DFT results

- Y7ScIn4N12 [I4/mmm, #139]: PBEsol Sc2InN3–Y2InN3 mixing energy (P4/mmm endmembers as reference) 14.22 meV/atom